DFT results

compound	space group	system	theory	remark	result
MgPb3Sn2Se6	P3m1	-	r2SCAN	-	volume per atom 27.3 A^3/atom
ordered In₀.₅Al₀.₅	P1̄	at the lattice parameters of InSn	r2SCAN	-	electronic density of states near the Fermi level (within about 0.2 eV) 0.448 states/eV per atom; avg. Fermi velocity vF 13.88 10⁵ m/s; orientationally averaged unscreened plasma frequency 10.44 eV; directionally averaged resistivity–mean free path product 7.228 10⁻¹⁶ Ω m²
TeAt	P1̄	-	HSE06+D3(BJ)	-	volume per atom 43.7 A^3/atom
ZrVRu2	Fm-3m	-	HSE06	-	K0 233 GPa
Zr2Pt2GaSb	I-42d	+0.8% uniaxial strain along [110]	r2SCAN	-	volume per atom 20.8 A^3/atom
Sr₄MgAg	P4/mmm	-	PBEsol	-	lowest zone-centre optic mode frequency (negative when imaginary) 39.41 cm-1; phonon-limited basal-plane resistivity at 300 K 26.81 μΩ-cm; e-ph resistivity at 300 K (I ∥ c) 30.26 μΩ-cm; λe-ph 0.284; electronic MFP λe (T = 300 K) 8.008 nm
Cs₂NaInI₄	P2/m	(001) in-plane biaxial strain of +3%, no out-of-plane cell relaxation	r2SCAN	without LO-TO splitting	highest optical phonon frequency at Γ 95 cm-1
InGa3SbAs3	Amm2	-	TASK	-	calculated bandgap 0.82 eV
RbBaSrO₆I	R3	at the lattice parameters of CsBaSrO₆I	CAM-B3LYP	-	calculated bandgap 6.99 eV
InGaAlN3	P63mc	-	PBEsol	-	formation enthalpy -0.59 eV atom⁻¹
V₂Al	Fmmm	-	LDA (VWN)	-	electronic density of states near the Fermi level (within about 0.2 eV) 0.901 states/eV per atom; avg. Fermi velocity vF 2.967 10⁵ m/s
Sr2PtH4	I4/mmm	-	PBEsol	doubtful	average high-frequency dielectric constant 9.990; n_avg (long-wavelength limit, mean over directions) 3.161